Calculated properties

PBE0-D3(BJ) run on the gas-phase reaction Zr(NMe2)3(OEt) → Zr(NMe2)2(OEt) + NMe2 finished: R(Zr-N_LG) in the reactant, LG = leaving group = 2.048 Å, overall Wiberg-Mayer bond order between the leaving ligand and the rest of the complex = 0.95, relaxed force constant of the bond that breaks = 280 N/m, atoms-in-molecules (AIM) charge on the leaving ligand in the reactant = -0.59 e, ΔE_elec for dissociation into unrelaxed fragments = 387 kJ/mol
PBE0-D3(BJ) run on the gas-phase reaction Zr(NCO)(NMe2)3 → Zr(NMe2)3 + NCO finished: R(Zr-N_LG) in the reactant, LG = leaving group = 2.102 Å, overall Wiberg-Mayer bond order between the leaving ligand and the rest of the complex = 0.68, relaxed force constant of the bond that breaks = 235 N/m, atoms-in-molecules (AIM) charge on the leaving ligand in the reactant = -0.76 e, ΔE_elec for dissociation into unrelaxed fragments = 548 kJ/mol
PBE0-D3(BJ) run on the gas-phase reaction Zr(NH2)(NMe2)3 → Zr(NMe2)3 + NH2 finished: R(Zr-N_LG) in the reactant, LG = leaving group = 2.070 Å, overall Wiberg-Mayer bond order between the leaving ligand and the rest of the complex = 0.95, relaxed force constant of the bond that breaks = 262 N/m, atoms-in-molecules (AIM) charge on the leaving ligand in the reactant = -0.65 e, ΔE_elec for dissociation into unrelaxed fragments = 437 kJ/mol
PBE0-D3(BJ) run on the gas-phase reaction Zr(CF3)(NMe2)3 → Zr(CF3)(NMe2)2 + NMe2 finished: R(Zr-N_LG) in the reactant, LG = leaving group = 2.021 Å, overall Wiberg-Mayer bond order between the leaving ligand and the rest of the complex = 1.05, relaxed force constant of the bond that breaks = 306 N/m, atoms-in-molecules (AIM) charge on the leaving ligand in the reactant = -0.54 e, ΔE_elec for dissociation into unrelaxed fragments = 414 kJ/mol
PBE0-D3(BJ) run on gas-phase reaction Zr(NMe2)3(OiPr) → Zr(NMe2)2(OiPr) + NMe2 finished: R(Zr-N_LG) in the reactant, LG = leaving group = 2.047 Å, overall Wiberg-Mayer bond order between the leaving ligand and the rest of the complex = 0.95, relaxed force constant of the bond that breaks = 281 N/m, atoms-in-molecules (AIM) charge on the leaving ligand in the reactant = -0.59 e, ΔE_elec for dissociation into unrelaxed fragments = 387 kJ/mol
PBE0-D3(BJ) run on gas-phase reaction ZrCl4(NCMe) → ZrCl4 + MeCN, NCMe: acetonitrile finished: R(Zr-N_LG) in the reactant, LG = leaving group = 2.394 Å, overall Wiberg-Mayer bond order between the leaving ligand and the rest of the complex = 0.30, relaxed force constant of the bond that breaks = 73 N/m, atoms-in-molecules (AIM) charge on the leaving ligand in the reactant = 0.05 e, ΔE_elec for dissociation into unrelaxed fragments = 98 kJ/mol
PBE0-D3(BJ) run on gas-phase reaction Zr(NMe2)4 → Zr(NMe2)3 + NMe2 finished: R(Zr-N_LG) in the reactant, LG = leaving group = 2.056 Å, overall Wiberg-Mayer bond order between the leaving ligand and the rest of the complex = 0.92, relaxed force constant of the bond that breaks = 265 N/m, atoms-in-molecules (AIM) charge on the leaving ligand in the reactant = -0.60 e, ΔE_elec for dissociation into unrelaxed fragments = 386 kJ/mol
PBE0-D3(BJ) run on gas-phase reaction ZrCp2(NMe2)2 → ZrCp2(NMe2) + NMe2 finished: R(Zr-N_LG) in the reactant, LG = leaving group = 2.088 Å, overall Wiberg-Mayer bond order between the leaving ligand and the rest of the complex = 0.92, relaxed force constant of the bond that breaks = 236 N/m, atoms-in-molecules (AIM) charge on the leaving ligand in the reactant = -0.58 e, ΔE_elec for dissociation into unrelaxed fragments = 331 kJ/mol